DFT results

alpha-Al2O3 (space group R-3c), C on Al's site next to a vacancy of O, charge 0, spin 1/2, about C1 symmetry, nucleus: Al with 6 O at 1.81 to 2.03 Å, 2.4 Å from the atom with the most spin by DD-PBE0 on HSE06 geometries (remark: this charge is never the stable one) => e²qQ/h of ²⁷Al -3.57 MHz, spin density integrated over the atom's Voronoi cell 0.004 electrons
AlN, P incorporated on the Al sublattice, charge -3, spin 1/2, about C1 symmetry, nucleus: Al with 4 N at 1.82 to 1.89 Å, 3.13 Å from the atom with the most spin by PBEsol on HSE06 geometries (remark: this charge is never the stable one) => e²qQ/h of ²⁷Al -3.53 MHz, spin density integrated over the atom's Voronoi cell 0.010 electrons